First-principles data

crystal  space group  case  method  remark  result  measured
orthorhombic Cr₂NiB₂  Immm, #71  -  r²SCAN  -  rms atomic displacement of chromium per Cartesian direction at 298 K 0.054 Å; rms atomic displacement of nickel per Cartesian direction at 298 K 0.057 Å; rms atomic displacement of boron per Cartesian direction at 298 K 0.067 Å  -
tetragonal CuHg₂GaSe₄  I-42m, #121  -  r2SCAN+rVV10  -  first moment of the normalized copper partial phonon density of states 117 cm-1; first moment of the normalized mercury partial phonon density of states 60 cm-1; first moment of the normalized gallium partial phonon density of states 168 cm-1; first moment of the normalized selenium partial phonon density of states 154 cm-1  -
triclinic BaCuP₂O₇  P-1, #2  calculated at 600 K  r²SCAN  -  median MFP of heat-carrying phonons 4.9 nm; median group velocity of heat-carrying phonons 2.3 km s⁻¹; median heat-carrier lifetime 1.9 ps  -
monoclinic CdCN₃H₆Br₃  C2/c, #15  n-type carriers  r2SCAN+SOC  -  Seebeck coefficient S at T = 300 K and doping concentration 1e+18 cm⁻³ -399 uV/K; Seebeck coefficient S at T = 300 K and doping concentration 1e+19 cm⁻³ -209 uV/K; Seebeck coefficient S at T = 300 K and doping concentration 1e+20 cm⁻³ -67 uV/K  -
IrN2  P21/c  -  HSE06+SOC  -  Seebeck coefficient at zero doping and T = 600 K 518 uV/K; Seebeck coefficient at zero doping and T = 900 K 373 uV/K  -
rhombohedral CaFeTi(PO₄)₃  R3c, #161  -  r2SCAN+U  -  r.m.s. amplitude of thermal vibration of Ca along the c-axis at T = 298 K 0.067 Å; Ca RMS displacement ⊥ c at 298 K 0.115 Å; r.m.s. amplitude of thermal vibration of Fe along the c-axis at T = 298 K 0.064 Å; Fe RMS displacement ⊥ c at 298 K 0.075 Å; r.m.s. amplitude of thermal vibration of Ti along the c-axis at T = 298 K 0.060 Å; Ti RMS displacement ⊥ c at 298 K 0.068 Å  -
cubic MgCo₂S₄  Fd-3m, #227  -  r²SCAN  -  static relative permittivity 12  -
InAs  -  -  r2SCAN+rVV10  -  slope of ω(P) for the highest-energy phonon 4.7 cm-1/GPa; γ_i of the highest-frequency mode 1.32; smallest Gruneisen parameter of phonon modes at 50 cm-1 and above 1.32; incompressibility 60 GPa  bulk modulus 57.2 GPa
orthorhombic GeSe₂  Fdd2, #43  p-type conduction  HSE06+SOC  -  maximum PF/τ at 300 K 7.7 ×10¹⁰ W/(m K² s); maximum PF/τ at 600 K 9.8 ×10¹⁰ W/(m K² s); maximum PF/τ at 900 K 12 ×10¹⁰ W/(m K² s)  -
monoclinic BiSe₂  C2/m, #12  n-type carriers  r2SCAN+SOC  The undoped crystal's own electrons and holes change the coefficient by 10 μV/K or more up to 10¹⁹ per cm³ at 900 K, and the second set's often at heavier doping and lower temperature too. Those values hang on the gap, and on giving electrons and holes the same relaxation time. r2SCAN usually makes a gap too narrow. HSE06 gives these bands a gap of 0.99 eV  Seebeck coefficient S at T = 600 K and doping concentration 1e+18 cm⁻³ -511 uV/K; Seebeck coefficient S at T = 600 K and doping concentration 1e+19 cm⁻³ -326 uV/K; Seebeck coefficient S at T = 600 K and doping concentration 1e+20 cm⁻³ -179 uV/K; Seebeck coefficient S at T = 600 K and doping concentration 1e+21 cm⁻³ -62 uV/K  -
rhombohedral ZnGaAsS  R3m, #160  calculated at 600 K  r²SCAN  -  lattice thermal conductivity along the a axis 9.0 W/mK; κ_lat (b axis) 9.0 W/mK; lattice thermal conductivity along [001] 8.8 W/mK  -
AgZn3GaS5  P1  holes  HSE06+SOC  -  Seebeck coefficient S at T = 900 K and doping concentration 1e+18 cm⁻³ 731 uV/K; Seebeck coefficient S at T = 900 K and doping concentration 1e+19 cm⁻³ 533 uV/K; Seebeck coefficient S at T = 900 K and doping concentration 1e+20 cm⁻³ 336 uV/K; Seebeck coefficient S at T = 900 K and doping concentration 1e+21 cm⁻³ 150 uV/K  -